DFT results

| formula | symmetry | functional | largest local d moment surviving at long times in the paramagnet [Bohr magnetons] | largest instantaneous d-shell moment m_inst [Bohr magnetons] | mass enhancement factor |
|---|---|---|---|---|---|
| NaCu4P3 (sodium copper phosphide) | R-3m | PBEsol+DMFT | 0.006 | 0.438 | 1.003 |
| intermetallic Ta2Ru3 | I4/mmm | PBEsol+DMFT | 0.162 | 1.514 | 1.174 |
| AgNiTe2 (silver nickel telluride) | R-3m | PBEsol+DMFT | 0.145 | 1.015 | 1.242 |
| TiTe2 (titanium telluride) | P6_3mc | PBEsol+DMFT | 0.114 | 1.542 | 1.153 |